Calculated properties

Formula & Symmetry & System & Theory & Remark & Result \\
\hline
ZnPt3O6 & Cmmm & Pt vacancy, site 2b at 0.5 0 0, in equilibrium with the phases into which the crystal would decompose & r²SCAN with HSE06 band edges & further charges may be stable & formation energy with Fermi level at valence band top (charge 0) 2.29 eV; formation energy with Fermi level at valence band top (charge -1) 2.34 eV; formation energy with Fermi level at valence band top (charge -2) 2.53 eV \\
cubic La$_3$Au$_3$Bi$_4$ & I$\bar{4}$3d, cubic & C on the Bi site (C$_\text{Bi}$), in the growth that favours it most & r²SCAN+rVV10 with HSE06 band edges & - & formation energy with Fermi level at valence band top (charge +1) 3.90 eV; formation energy with Fermi level at valence band top (charge 0) 4.07 eV; formation energy with Fermi level at valence band top (charge -1) 4.27 eV \\
baddeleyite (ZrO$_2$) & - & interstitial H atom (H$_\text{i}$), in the growth that favours it most & r²SCAN with HSE06 band edges & - & formation energy with Fermi level at valence band top (charge +1) -1.91 eV; formation energy with Fermi level at valence band top (charge -1) 5.90 eV \\
monoclinic Cu$_2$ZnSiTe$_3$S & Cm, monoclinic & vacant Cu site (Va$_\text{Cu}$), in the growth that favours it most & r²SCAN with HSE06 band edges & - & formation energy with Fermi level at valence band top (charge 0) 0.53 eV; formation energy with Fermi level at valence band top (charge -1) 0.56 eV \\
β-MgMoO$_4$ & - & native Mo interstitial (Mo$_\text{i}$), in the growth that favours it most & r²SCAN with HSE06 band edges & - & formation energy with Fermi level at valence band top (charge 0) 5.09 eV; formation energy with Fermi level at valence band top (charge -1) 10.02 eV; formation energy with Fermi level at valence band top (charge -2) 15.37 eV \\
monoclinic Cu$_{10}$Te$_4$S$_{13}$ & Cm, monoclinic & vacant Cu site (Va$_\text{Cu}$), site 2a at 0 0 0, in the growth that favours it most & r²SCAN with HSE06 band edges & further charges may be stable & formation energy with Fermi level at valence band top (charge -1) 0.81 eV \\
tetragonal ordered Mg$_{0.25}$Cd$_{0.5}$Zn$_{0.25}$Te & I$\bar{4}$, tetragonal & antisite Mg on the Zn sublattice (Mg$_\text{Zn}$), in the growth that favours it most & r²SCAN+rVV10 with HSE06 band edges & - & formation energy with Fermi level at valence band top (charge 0) -0.02 eV \\
orthorhombic ZnGaON & Pca2$_1$, orthorhombic & interstitial H atom (H$_\text{i}$), in the growth that favours it most & r²SCAN with HSE06 band edges & - & formation energy with Fermi level at valence band top (charge +1) -0.26 eV; formation energy with Fermi level at valence band top (charge 0) 2.39 eV; formation energy with Fermi level at valence band top (charge -1) 5.17 eV \\
tetragonal Sr$_2$TeF$_2$ & I4/mmm, tetragonal & vacant Te site (Va$_\text{Te}$), in the growth that favours it most & r²SCAN with HSE06 band edges & further charges may be stable & formation energy with Fermi level at valence band top (charge +2) -3.29 eV; formation energy with Fermi level at valence band top (charge +1) -1.76 eV; formation energy with Fermi level at valence band top (charge 0) 0.51 eV \\
orthorhombic Li$_4$GeO$_4$ & Cmcm, orthorhombic & vacant Ge site (Va$_\text{Ge}$), in the growth that favours it most & r²SCAN with HSE06 band edges & further charges may be stable & formation energy with Fermi level at valence band top (charge -3) 14.62 eV; formation energy with Fermi level at valence band top (charge -4) 19.22 eV \\
Ag3TaS4 & P-43m & interstitial H, in the growth that favours it most & r²SCAN+rVV10 with HSE06 band edges & further charges may be stable & formation energy with Fermi level at valence band top (charge +1) 0.96 eV; formation energy with Fermi level at valence band top (charge 0) 2.46 eV; formation energy with Fermi level at valence band top (charge -1) 3.86 eV \\
tetragonal ordered AlSb$_{0.5}$As$_{0.5}$ & P$\bar{4}$m2, tetragonal & Si on the Al site (Si$_\text{Al}$), in the growth that favours it most & r²SCAN+rVV10 with HSE06 band edges & - & formation energy with Fermi level at valence band top (charge +1) 0.07 eV; formation energy with Fermi level at valence band top (charge 0) 1.38 eV \\
InGaO3 & R-3 & interstitial H, in the growth that favours it most & r²SCAN with HSE06 band edges & - & formation energy with Fermi level at valence band top (charge +1) -1.96 eV; formation energy with Fermi level at valence band top (charge 0) 1.44 eV \\
monoclinic Cu$_2$ZnSiSe$_2$S$_2$ & C2, monoclinic & N on the Se site (N$_\text{Se}$), in the growth that favours it most & r²SCAN with HSE06 band edges & further charges may be stable & formation energy with Fermi level at valence band top (charge 0) 2.99 eV; formation energy with Fermi level at valence band top (charge -1) 3.45 eV \\
distorted perovskite SrHfS$_3$ & - & native S interstitial (S$_\text{i}$), in the growth that favours it most & r²SCAN with HSE06 band edges & further charges may be stable & formation energy with Fermi level at valence band top (charge -2) 5.63 eV \\
tetragonal Cd$_2$OSe & I$\bar{4}$2d, tetragonal & native O interstitial (O$_\text{i}$), in the growth that favours it most & r²SCAN with HSE06 band edges & - & formation energy with Fermi level at valence band top (charge +2) 0.91 eV; formation energy with Fermi level at valence band top (charge +1) 0.99 eV; formation energy with Fermi level at valence band top (charge 0) 1.28 eV \\